DFT results

## In-site Ga complexed with added H near the boundary between amorphous Al₂O₃ and the (001) face of bixbyite In₂O₃, 3.7 Å away from interface 1, within the bixbyite In₂O₃
r²SCAN results
remark: one site in one model; this method missed its lab check
oxygen-hydrogen bond length, charge state +1: 0.982 Å
ωe of the O-H stretch, charge state +1: 3394 cm^-1
anharmonic oxygen-hydrogen stretching wavenumber, charge +1: 3140 cm^-1
harmonic vibrational frequency of the O-D stretch, charge +1: 2471 cm^-1
ν_anh(O-D), charge +1: 2336 cm^-1

## Si dangling bond (backed by two Si and one O) with added OH near the interface of Al2O3 on Si(001), depth 0.6 Å in the Si, lower (001) face against Al₂O₃, interface 2
r²SCAN results
remark: one site in one model; the passivant also bonds to other atoms; this method missed its lab check
oxygen-hydrogen bond length, charge state 0: 0.970 Å
ωe of the O-H stretch, charge state 0: 3690 cm^-1
anharmonic oxygen-hydrogen stretching wavenumber, charge 0: 3513 cm^-1
harmonic vibrational frequency of the O-D stretch, charge 0: 2686 cm^-1
ν_anh(O-D), charge 0: 2592 cm^-1

## an O vacancy with added H near the interface of amorphous HfO2 on amorphous InGaZn4O7, 0.2 Å into the amorphous HfO2 from interface 1
r²SCAN results
remark: one site in one model; the passivant doesn't stay bonded at the defect; this method missed its lab check
oxygen-hydrogen bond length, charge state +3: 0.998 Å
ωe of the O-H stretch, charge state +3: 3016 cm^-1
anharmonic oxygen-hydrogen stretching wavenumber, charge +3: 2588 cm^-1
harmonic vibrational frequency of the O-D stretch, charge +3: 2196 cm^-1
ν_anh(O-D), charge +3: 1976 cm^-1

## In vacancy with 2 added H atoms near the amorphous HfO₂/amorphous In₃GaZn₂O₈ interface, 3.2 Å deep in a-In₃GaZn₂O₈, measured from interface 1
r²SCAN results
remark: one site in one model; this method missed its lab check
oxygen-hydrogen bond length, charge state -1: 0.975 Å
ωe of the O-H stretch, charge state -1: 3582 cm^-1
anharmonic oxygen-hydrogen stretching wavenumber, charge -1: 3369 cm^-1
harmonic vibrational frequency of the O-D stretch, charge -1: 2608 cm^-1
ν_anh(O-D), charge -1: 2495 cm^-1

## B-for-Si substitution with extra H near the interface of a-SiO₂ capping a-InGaZnO₄ (model 2), 3.0 Å deep in a-SiO₂, measured from interface 1
r²SCAN results
remark: one site in one model; this method missed its lab check
oxygen-hydrogen bond length, charge state 0: 0.960 Å
ωe of the O-H stretch, charge state 0: 3848 cm^-1
anharmonic oxygen-hydrogen stretching wavenumber, charge 0: 3683 cm^-1
harmonic vibrational frequency of the O-D stretch, charge 0: 2801 cm^-1
ν_anh(O-D), charge 0: 2713 cm^-1

## magnesium on the indium site with added hydrogen near the interface of a-Al₂O₃ on a-In₃GaZn₂O₈, 2.4 Å deep in a-In₃GaZn₂O₈, measured from interface 1
r²SCAN results
remark: one site in one model; this method missed its lab check
oxygen-hydrogen bond length, charge state 0: 0.985 Å
ωe of the O-H stretch, charge state 0: 3339 cm^-1
anharmonic oxygen-hydrogen stretching wavenumber, charge 0: 3042 cm^-1
harmonic vibrational frequency of the O-D stretch, charge 0: 2431 cm^-1
ν_anh(O-D), charge 0: 2275 cm^-1

## O-vacancy defect with H and F added, near the a-Al₂O₃/a-InGaZnO₄ heterointerface, 0.6 Å deep in a-Al₂O₃, measured from interface 1
r²SCAN results
remark: one site in one model; this method missed its lab check
oxygen-hydrogen bond length, charge state +2: 0.972 Å
ωe of the O-H stretch, charge state +2: 3513 cm^-1
anharmonic oxygen-hydrogen stretching wavenumber, charge +2: 3268 cm^-1
harmonic vibrational frequency of the O-D stretch, charge +2: 2557 cm^-1
ν_anh(O-D), charge +2: 2427 cm^-1

## O vacancy holding one H in amorphous In-Ga oxide (In:Ga = 1:5), q = 0, hydroxyl, r(O–Ga) = 1.92 Å, r(O–In) = 2.13 Å, r(H···O) = 2.42 Å for the next-nearest O
r²SCAN results
remark: a learned potential made the glass
bond length d(O-H): 0.982 Å
q_Bader(H): 0.53 e

## a Ge dangling bond (backed by two Ge and one O) with added OH near the interface of SiO2 on Ge(001), 0.6 Å into the Ge from interface 1
r²SCAN results
remark: one site in one model; this method missed its lab check
oxygen-hydrogen bond length, charge state 0: 0.972 Å
ωe of the O-H stretch, charge state 0: 3612 cm^-1
anharmonic oxygen-hydrogen stretching wavenumber, charge 0: 3404 cm^-1
harmonic vibrational frequency of the O-D stretch, charge 0: 2630 cm^-1
ν_anh(O-D), charge 0: 2519 cm^-1

## Hf on Ga's site with added H near the interface of amorphous HfO2 on amorphous InGa3Zn2O8, 2.8 Å into the amorphous InGa3Zn2O8 from interface 1
r²SCAN results
remark: one site in one model; this method missed its lab check
oxygen-hydrogen bond length, charge state +2: 1.002 Å
ωe of the O-H stretch, charge state +2: 2961 cm^-1
anharmonic oxygen-hydrogen stretching wavenumber, charge +2: 2533 cm^-1
harmonic vibrational frequency of the O-D stretch, charge +2: 2156 cm^-1
ν_anh(O-D), charge +2: 1935 cm^-1

## a Si dangling bond (backed by three O) with added OH near the interface of nitrided SiO2 on Si(001), 5.9 Å into the amorphous SiO2 from interface 1
r²SCAN results
remark: one site in one model; this method missed its lab check
oxygen-hydrogen bond length, charge state 0: 0.965 Å
ωe of the O-H stretch, charge state 0: 3694 cm^-1
anharmonic oxygen-hydrogen stretching wavenumber, charge 0: 3475 cm^-1
harmonic vibrational frequency of the O-D stretch, charge 0: 2690 cm^-1
ν_anh(O-D), charge 0: 2574 cm^-1

## hafnium on the gallium site with added hydrogen near the interface of a-Al₂O₃ on a-InGa₃Zn₂O₈, 2.2 Å deep in a-InGa₃Zn₂O₈, measured from interface 1
r²SCAN results
remark: one site in one model; this method missed its lab check
oxygen-hydrogen bond length, charge state +2: 0.988 Å
ωe of the O-H stretch, charge state +2: 3313 cm^-1
anharmonic oxygen-hydrogen stretching wavenumber, charge +2: 3042 cm^-1
harmonic vibrational frequency of the O-D stretch, charge +2: 2412 cm^-1
ν_anh(O-D), charge +2: 2269 cm^-1

## dangling bond on oxygen bridging two hafnium atoms, with hydrogen introduced, near the interface of an amorphous HfO₂ film on a single layer of WSe₂, 1.2 Å deep in a-HfO₂, measured from interface 2
r²SCAN+rVV10 results
remark: one site in one model; this method missed its lab check
oxygen-hydrogen bond length, charge state 0: 0.998 Å
ωe of the O-H stretch, charge state 0: 3046 cm^-1
anharmonic oxygen-hydrogen stretching wavenumber, charge 0: 2602 cm^-1
harmonic vibrational frequency of the O-D stretch, charge 0: 2218 cm^-1
ν_anh(O-D), charge 0: 1992 cm^-1

## In-deficient site (V_In) with added H close to the a-HfO₂/a-In₂O₃ interface, 3.0 Å deep in a-In₂O₃, measured from interface 1
r²SCAN results
remark: one site in one model; this method missed its lab check
oxygen-hydrogen bond length, charge state +4: 0.976 Å
ωe of the O-H stretch, charge state +4: 3553 cm^-1
anharmonic oxygen-hydrogen stretching wavenumber, charge +4: 3334 cm^-1
harmonic vibrational frequency of the O-D stretch, charge +4: 2587 cm^-1
ν_anh(O-D), charge +4: 2471 cm^-1

## gaseous HO2, name: hydroperoxyl radical
ωB97X-D3(BJ) results
bond distance d(O–H): 0.975 Å
R_O–O: 1.313 Å
H-O-O angle: 106 degrees

## In dangling bond (backed by two As and one O) with added OH near the interface of HfO2 on In-terminated InAs(001), 0.2 Å into the InAs from interface 1, its upper cation-terminated (001) face against HfO₂
r²SCAN results
remark: one site in one model; the passivant also bonds to other atoms; this method missed its lab check
oxygen-hydrogen bond length, charge state 0: 0.977 Å
ωe of the O-H stretch, charge state 0: 3476 cm^-1
anharmonic oxygen-hydrogen stretching wavenumber, charge 0: 3209 cm^-1
harmonic vibrational frequency of the O-D stretch, charge 0: 2531 cm^-1
ν_anh(O-D), charge 0: 2390 cm^-1

## silicon on the zinc site with added hydrogen near the interface of a-Al₂O₃ on a-InGaZn₄O₇, 2.6 Å deep in a-InGaZn₄O₇, measured from interface 1
r²SCAN results
remark: one site in one model; this method missed its lab check
oxygen-hydrogen bond length, charge state +3: 0.967 Å
ωe of the O-H stretch, charge state +3: 3716 cm^-1
anharmonic oxygen-hydrogen stretching wavenumber, charge +3: 3533 cm^-1
harmonic vibrational frequency of the O-D stretch, charge +3: 2705 cm^-1
ν_anh(O-D), charge +3: 2608 cm^-1

## Si dangling bond (backed by three Si) with added OH near the interface of HfO2 on Si(001), depth 0.7 Å in the Si, lower (001) face against HfO₂, interface 2
r²SCAN results
remark: one site in one model; the passivant also bonds to other atoms; this method missed its lab check
oxygen-hydrogen bond length, charge state 0: 1.025 Å
ωe of the O-H stretch, charge state 0: 2562 cm^-1
harmonic vibrational frequency of the O-D stretch, charge 0: 1865 cm^-1

## SiO2 on Si0.75Ge0.25(001) strained to Si, Si dangling bond (backed by two Si and one Ge, a model of the Pb1 centre) with added OH near the interface, 1.0 Å into the Si0.75Ge0.25 from interface 1
r²SCAN results
remark: one site in one model; this method missed its lab check
oxygen-hydrogen bond length, charge state 0: 0.967 Å
ωe of the O-H stretch, charge state 0: 3595 cm^-1
anharmonic oxygen-hydrogen stretching wavenumber, charge 0: 3334 cm^-1
harmonic vibrational frequency of the O-D stretch, charge 0: 2617 cm^-1
ν_anh(O-D), charge 0: 2479 cm^-1

## Ge dangling bond (backed by two Ge and one O) with added OH near the interface of HfO2 on Ge(001), depth 0.3 Å in the Ge, lower (001) face against HfO₂, interface 2
r²SCAN results
remark: one site in one model; the passivant also bonds to other atoms; this method missed its lab check
oxygen-hydrogen bond length, charge state 0: 1.041 Å
ωe of the O-H stretch, charge state 0: 2237 cm^-1
harmonic vibrational frequency of the O-D stretch, charge 0: 1629 cm^-1
ν_anh(O-D), charge 0: 1087 cm^-1

## H interstitial in amorphous Ga-Zn-O (Ga:Zn = 1:2), charge 0, hydroxyl O bonded to Ga at 1.91 Å and Zn at 1.99 and 2.46 Å, next O at 2.46 Å from H
r²SCAN results
remark: a learned potential made the glass
bond length d(O-H): 0.977 Å
q_Bader(H): 0.57 e

## Ga dangling bond (backed by three N) with added H near the interface of SiO2 on GaN(1-100), depth in GaN = 0.6 Å, relative to interface 1
r²SCAN results
remark: one site in one model; the passivant doesn't stay bonded at the defect; the defect moves or rebonds away from this site; this method missed its lab check
oxygen-hydrogen bond length, charge state +2: 0.977 Å
ωe of the O-H stretch, charge state +2: 3588 cm^-1
anharmonic oxygen-hydrogen stretching wavenumber, charge +2: 3402 cm^-1
harmonic vibrational frequency of the O-D stretch, charge +2: 2612 cm^-1
ν_anh(O-D), charge +2: 2513 cm^-1

## gaseous H2O2⁺, doublet, cation of: hydrogen peroxide
ωB97X-D3(BJ) results
bond distance d(O–H): 0.996 Å
R_O–O: 1.295 Å